First-principles data

Q: What does LDA (VWN) give for MgIn6Sn2 [P-3m1, #164] (remark: doubtful)?
A: The density of electronic states g(E) within roughly 0.2 eV on either side of the Fermi level is 0.409 states/eV per atom.

Q: What does DFT-r2SCAN give for substitutional Sb on the Se site (SbSe) (14-fold site) in La4N2Se3 [C2/c, #15] (site fraction 1/12)?
A: The a-axis lattice constant is 13.60 Å, the cell parameter along the b axis is 10.39 Å, the c-axis length is 6.603 Å, the average distance from the impurity site to the 14 nearest atoms is 3.536 Å and the relative change in volume per atom is 1.329 %.

Q: What does DFT-PBEsol give for Cl substituting for Te (site 3 of 8) in Cd7ZnTe8 [P3m1] (1 in 24)?
A: The substitutional energy is 0.23 eV.

Task: estimate the DFT-HSE06 result for Hg2Zn3Se4Te [R3m].
Answer: formation energy from the elements -0.57 eV atom⁻¹

Task: estimate the DFT-r2SCAN result for substitutional Zn on the Pd site (ZnPd) in Hf2PdSb3 [P-4m2, #115] (site fraction 1/4).
Answer: a-axis lattice constant 3.936 Å, c-axis length 8.570 Å, average distance from the impurity site to the 8 nearest atoms 2.894 Å and relative change in volume per atom 0.009 %

Task: estimate the DD-r2SCANH result for substitutional Sc on the Sr site (ScSr) in Sr6TiO8 [Fm-3m, #225] (site fraction 1/12) (remark: doubtful: the run may have ended in a false, metastable or unconverged electronic or spin state).
Answer: calculated largest energy gap near the Fermi level 5.262 eV, calculated energy gap between occupied and unoccupied states 0.000 eV, total spin magnetic moment of the cell 0.000 μB and largest on-site spin moment 0.134 μB

Q: What does DFT-r2SCAN give for Ta2Ge(101) surface [I4/mcm, #140] (4.0 Å thick film)?
A: The density of electronic states g(E) within roughly 0.2 eV on either side of the Fermi level is 0.725 states/eV per atom.

Task: estimate the M05-2X result for the neutral Te vacancy (VTe) (site 1 of 3) in Cd4STe3 [R3m, #160] (32-atom supercell).
Answer: calculated largest energy gap near the Fermi level 3.251 eV and calculated energy gap between occupied and unoccupied states 3.251 eV

Task: estimate the TM result for SrLaAuSTe2 [Cmcm] (remark: doubtful: it includes the strain energy of another functional's geometry).
Answer: formation energy from the elements -1.41 eV atom⁻¹

Task: estimate the DFT-HSE06 result for V2ZrCrN4 [Pmmm, #47].
Answer: density of electronic states g(E) within roughly 0.4 eV on either side of the Fermi level 0.116 states/eV per atom, spin polarisation near the Fermi level -29.68 %, G_Hill 189.8 GPa, modulus of elasticity (Hill average) 459.8 GPa, max. Γ phonon freq. (computed cell) 672.5 cm^-1 and largest on-site spin moment 2.606 μB

Task: estimate the HISS result for Cr2Mn(11-20) surface [P-3m1, #164] (9.8 Å thick film).
Answer: calculated bandgap energy 0.00 eV

Task: estimate the SevenNet-l3i5 (machine-learned potential) result for substitutional Ge on the Al site (GeAl) (site 2 of 2) in In4GaAl3P8 [Cm, #8] (site fraction 1/6).
Answer: substitutional energy 1.28 eV

Q: What does optB86b-vdW give for Cu6InGa [P-6m2, #187]?
A: The density of electronic states g(E) within roughly 0.4 eV on either side of the Fermi level is 0.314 states/eV per atom.

Task: estimate the DFT-HSE06 result for Ta3Ru2Al(110) surface [P4/mmm, #123] (4.2 Å thick film).
Answer: density of electronic states g(E) within roughly 0.2 eV on either side of the Fermi level 0.770 states/eV per atom

Q: What does DFT-HSE06 give for a neutral Al-on-P antisite in Ga2Al3PAs4 [R3m] (70-atom cell)?
A: The average displacement of first-nearest-neighbor atoms away from the defect site is 0.148 Å and the displacement d_max of the most displaced host atom is 0.344 Å.

Task: estimate the PET-MAD-S 1.6 (machine-learned potential) result for Ti3V(001) surface [Cmcm, #63] (8.5 Å thick film).
Answer: surface energy σ 2.07 J m⁻²

Task: estimate the r2SCAN+D3(BJ) result for Y2I3 [C2/m].
Answer: a-axis lattice constant 18.74 Å, cell parameter along the b axis 4.069 Å and c-axis length 10.92 Å

Q: What does DFT-r2SCAN give for Ru2Ta2C3 [P-1, #2]?
A: The cell volume per atom is 11.8 Å³ per atom.

Task: estimate the HISS result for a (100) film of Rb2AuCuTe2 (about 8 Å thick (on the ordered crystal's own axes), with Tl for the outermost Rb).
Answer: CBM depth below vacuum 4.30 eV

Task: estimate the DFT-r2SCAN result for Mg2LaPd(010) surface [Cmcm, #63] (10.4 Å thick film).
Answer: average nearest-neighbor distance ⟨d_NN⟩ 2.848 Å, film thickness (nucleus to nucleus) 9.073 Å and separation of the closest pair of atoms 2.767 Å

Task: estimate the BLYP result for a (110) thin film of VIrCuGa (≈10-Å-thick layer).
Answer: total magnetic moment per atom 0.16 μ_B/atom

Q: What does DFT-r2SCAN give for MgCd3Ta2Pd18 [I4mm, #107]?
A: The formation energy from the elements is -0.43 eV atom⁻¹.

Q: What does DFT-r2SCAN give for a neutral Cr-on-Pd antisite defect (CrPd) in a sheet of CrPd2O6 (27-atom supercell) (remark: doubtful)?
A: The IP is 7.58 eV.

Task: estimate the PET-OMat-S+D3(BJ) (machine-learned potential) result for the (11-20) surface of GaBP2 [P3m1] (8.7 Å film).
Answer: surface energy σ 0.72 J m⁻²

Q: What does DFT-r2SCAN give for the neutral La vacancy (VLa) (next to 4 La and 12 Ni) in La3ScNi8 [Cm, #8] (36-atom supercell)?
A: The density of electronic states g(E) within roughly 0.4 eV on either side of the Fermi level is 0.686 states/eV per atom.

Q: What does DFT-HSE06 give for Sc3O(10-10) surface [R-3c, #167] (8.1 Å thick film)?
A: The calculated bandgap energy is 0.00 eV.

Task: estimate the PBEsol+DMFT result for CrSbSe3 [Pnma].
Answer: maximum dynamically screened moment of a d shell in the paramagnetic state 3.242 μB and maximum short-time (τ = 0) d-shell moment 3.443 μB

Task: estimate the DFT-r2SCAN result for a (100) thin film of Sr2Pd2Bi3 (ca. 11 Å thick, in the ordered crystal's own setting, outermost Bi sites occupied by P) (remark: doubtful).
Answer: density of electronic states g(E) within roughly 0.2 eV on either side of the Fermi level 0.281 states/eV per atom

Q: What does DFT-HSE06 give for Cs2GeCl5Br(100) surface [I4mm, #107] (14.7 Å thick film)?
A: The average nearest-neighbor distance ⟨d_NN⟩ is 2.620 Å, the film thickness (nucleus to nucleus) is 14.41 Å and the separation of the closest pair of atoms is 2.276 Å.

Q: What does DFT-HSE06 give for Mg2HgZn5S8 [P3m1, #156]?
A: The calculated largest energy gap near the Fermi level is 2.167 eV and the calculated energy gap between occupied and unoccupied states is 2.167 eV.

Task: estimate the DFT-HSE06 result for Re substituting for Al (site 1 of 2) in D022 TaAl3 [I4/mmm] (1 in 27).
Answer: substitutional energy 1.94 eV

Q: What does DFT-PBEsol give for a neutral Ga-on-Al antisite defect (GaAl) in Ga3AlP3Sb [Amm2, #38] (32-atom supercell)?
A: The calculated energy gap between occupied and unoccupied states is 0.046 eV.